Computed values

V6ZrP4 (space group P-6m2) was studied in r2SCAN, where its electric field gradient Vzz at Zr equals -1.72 ×10²¹ V/m², its asymmetry parameter of the electric field gradient at Zr equals 0.00, its absolute value of eQV_zz/h at the zirconium nucleus equals 7.31 MHz and its max. NQR freq. (Zr) equals 2.19 MHz.

Within r²SCAN+U, WNa3F7 (space group Cm) is found to have an electric field gradient Vzz at W of 14.4 ×10²¹ V/m² and an asymmetry parameter of the electric field gradient at W of 0.93.

Within r2SCAN, Zr2Y2N3 (space group C2/m) is found to have an electric field gradient Vzz at Y of -1.20 ×10²¹ V/m², an asymmetry parameter of the electric field gradient at Y of 0.35, an electric field gradient Vzz at Zr of -8.01 ×10²¹ V/m², an asymmetry parameter of the electric field gradient at Zr of 0.42, an absolute value of eQV_zz/h at the zirconium nucleus of 34.1 MHz and a max. NQR freq. (Zr) of 9.90 MHz.

Within r²SCAN+rVV10, Sr2GeS4 (space group P21/m) is found to have an electric field gradient Vzz at Ge of 1.23 ×10²¹ V/m², an asymmetry parameter of the electric field gradient at Ge of 0.21, an absolute value of eQV_zz/h at the germanium nucleus of 5.82 MHz and a max. NQR freq. (Ge) of 0.967 MHz.

Within r2SCAN, IrBi6O12 (space group R-3) is found to have an electric field gradient Vzz at Bi of -25.5 ×10²¹ V/m², an asymmetry parameter of the electric field gradient at Bi of 0.86, an absolute value of eQV_zz/h at the bismuth nucleus of 261 MHz and a max. NQR freq. (Bi) of 40.7 MHz.

Within r2SCAN, Hf5TiFe4 (space group P4/mmm) is found to have an electric field gradient Vzz at Ti of 2.18 ×10²¹ V/m², an asymmetry parameter of the electric field gradient at Ti of 0.65, an absolute value of eQV_zz/h at the titanium nucleus of 13.0 MHz and a max. NQR freq. (Ti) of 2.66 MHz.

Within r2SCAN, Sn3Ru2Ti3 (space group P-62m) is found to have an electric field gradient Vzz at Ti of 5.22 ×10²¹ V/m², an asymmetry parameter of the electric field gradient at Ti of 0.35, an absolute value of eQV_zz/h at the titanium nucleus of 31.2 MHz, a max. NQR freq. (Ti) of 6.60 MHz, an electric field gradient Vzz at Ru of 2.40 ×10²¹ V/m² and an asymmetry parameter of the electric field gradient at Ru of 0.00.

Li2Ag2MgCl6 (space group C2/m) was studied in r2SCAN, where its electric field gradient Vzz at Li equals 0.031 ×10²¹ V/m², its asymmetry parameter of the electric field gradient at Li equals 0.35, its absolute value of eQV_zz/h at the lithium nucleus equals 0.030 MHz, its max. NQR freq. (Li) equals 0.015 MHz, its electric field gradient Vzz at Ag equals -3.19 ×10²¹ V/m² and its asymmetry parameter of the electric field gradient at Ag equals 0.48.

Cs6SCl2 (space group Pnnm) was studied in r²SCAN+rVV10, where its electric field gradient Vzz at S equals -0.91 ×10²¹ V/m², its asymmetry parameter of the electric field gradient at S equals 0.70, its absolute value of eQV_zz/h at the sulfur nucleus equals 1.53 MHz, its max. NQR freq. (S) equals 0.826 MHz, its electric field gradient Vzz at Cl equals 0.21 ×10²¹ V/m² and its asymmetry parameter of the electric field gradient at Cl equals 0.33.

ScCu2Bi2O4Te2 (space group I4/mmm) was studied in r²SCAN+rVV10, where its electric field gradient Vzz at Bi equals -27.2 ×10²¹ V/m², its asymmetry parameter of the electric field gradient at Bi equals 0.00, its absolute value of eQV_zz/h at the bismuth nucleus equals 277 MHz, its max. NQR freq. (Bi) equals 46.2 MHz, its electric field gradient Vzz at Cu equals 0.51 ×10²¹ V/m² and its asymmetry parameter of the electric field gradient at Cu equals 0.00.

Au5Ag4 (space group I4/mmm) was studied in r2SCAN, where its electric field gradient Vzz at Ag equals 1.38 ×10²¹ V/m² and its asymmetry parameter of the electric field gradient at Ag equals 0.67.

Al3PtIr2Zr3 (space group P-62m) was studied in r2SCAN, where its electric field gradient Vzz at Zr equals 5.55 ×10²¹ V/m², its asymmetry parameter of the electric field gradient at Zr equals 0.33, its absolute value of eQV_zz/h at the zirconium nucleus equals 23.6 MHz, its max. NQR freq. (Zr) equals 6.93 MHz, its electric field gradient Vzz at Al equals 1.06 ×10²¹ V/m² and its asymmetry parameter of the electric field gradient at Al equals 0.23.

ZnPdBa2 (space group R3m) was studied in r²SCAN+rVV10, where its electric field gradient Vzz at Pd equals 7.80 ×10²¹ V/m², its asymmetry parameter of the electric field gradient at Pd equals 0.00, its absolute value of eQV_zz/h at the palladium nucleus equals 125 MHz, its max. NQR freq. (Pd) equals 37.4 MHz, its electric field gradient Vzz at Zn equals 7.40 ×10²¹ V/m² and its asymmetry parameter of the electric field gradient at Zn equals 0.00.

Within r2SCAN, NaCaGeO4H (space group P21) is found to have an electric field gradient Vzz at H of 1.90 ×10²¹ V/m², an asymmetry parameter of the electric field gradient at H of 0.17, an absolute value of eQV_zz/h at the hydrogen nucleus of 0.131 MHz and a max. NQR freq. (H) of 0.104 MHz.

Li4Y3ThS8 (space group R-3m) was studied in r2SCAN, where its electric field gradient Vzz at Y equals -0.97 ×10²¹ V/m², its asymmetry parameter of the electric field gradient at Y equals 0.73, its electric field gradient Vzz at Th equals 5.34 ×10²¹ V/m², its asymmetry parameter of the electric field gradient at Th equals 0.00, its absolute value of eQV_zz/h at the thorium nucleus equals 402 MHz and its max. NQR freq. (Th) equals 121 MHz.

MgW2Rh9 (space group P4/mmm) was studied in r2SCAN, where its electric field gradient Vzz at Mg equals 0.54 ×10²¹ V/m², its asymmetry parameter of the electric field gradient at Mg equals 0.00, its absolute value of eQV_zz/h at the magnesium nucleus equals 2.61 MHz, its max. NQR freq. (Mg) equals 0.783 MHz, its electric field gradient Vzz at W equals 0.47 ×10²¹ V/m² and its asymmetry parameter of the electric field gradient at W equals 0.00.

GaAu3Ca4 (space group Pmm2) was studied in r2SCAN, where its electric field gradient Vzz at Ga equals 5.77 ×10²¹ V/m², its asymmetry parameter of the electric field gradient at Ga equals 0.12, its absolute value of eQV_zz/h at the gallium nucleus equals 23.9 MHz and its max. NQR freq. (Ga) equals 12.0 MHz.

Within r²SCAN+rVV10, CaTeSe2 (space group P4/mmm) is found to have an electric field gradient Vzz at Ca of 0.53 ×10²¹ V/m², an asymmetry parameter of the electric field gradient at Ca of 0.00, an absolute value of eQV_zz/h at the calcium nucleus of 0.519 MHz and a max. NQR freq. (Ca) of 0.111 MHz.

Within r²SCAN+U, NaFeP2O6F2 (space group P21/c) is found to have an electric field gradient Vzz at Na of -1.72 ×10²¹ V/m², an asymmetry parameter of the electric field gradient at Na of 0.57, an absolute value of eQV_zz/h at the sodium nucleus of 4.31 MHz, a max. NQR freq. (Na) of 2.27 MHz, an electric field gradient Vzz at Fe of 1.99 ×10²¹ V/m² and an asymmetry parameter of the electric field gradient at Fe of 0.38.

Within r2SCAN, sørensenite (Na4Be2SnSi6O18·2H2O) is found to have an electric field gradient Vzz at Sn of -2.05 ×10²¹ V/m² and an asymmetry parameter of the electric field gradient at Sn of 0.26.

YBS3 (space group P21/c) was studied in r2SCAN, where its electric field gradient Vzz at Y equals -4.54 ×10²¹ V/m², its asymmetry parameter of the electric field gradient at Y equals 0.52, its electric field gradient Vzz at B equals 2.63 ×10²¹ V/m², its asymmetry parameter of the electric field gradient at B equals 0.11, its absolute value of eQV_zz/h at the boron nucleus equals 2.58 MHz and its max. NQR freq. (B) equals 1.29 MHz.

K2HBO2 (space group Cmc21) was studied in r2SCAN, where its electric field gradient Vzz at O equals -6.01 ×10²¹ V/m², its asymmetry parameter of the electric field gradient at O equals 0.14, its absolute value of eQV_zz/h at the oxygen nucleus equals 3.72 MHz and its max. NQR freq. (O) equals 1.11 MHz.

HfCe2Sr3As6 (space group C2/m) was studied in r²SCAN+rVV10, where its electric field gradient Vzz at Hf equals 0.48 ×10²¹ V/m², its asymmetry parameter of the electric field gradient at Hf equals 0.19, its absolute value of eQV_zz/h at the hafnium nucleus equals 39.3 MHz and its max. NQR freq. (Hf) equals 8.39 MHz.

Within r2SCAN, RuB2 (space group Pmmn) is found to have an electric field gradient Vzz at Ru of 2.33 ×10²¹ V/m², an asymmetry parameter of the electric field gradient at Ru of 0.60, an absolute value of eQV_zz/h at the ruthenium nucleus of 25.9 MHz, a max. NQR freq. (Ru) of 7.31 MHz, an electric field gradient Vzz at B of -0.62 ×10²¹ V/m² and an asymmetry parameter of the electric field gradient at B of 0.70.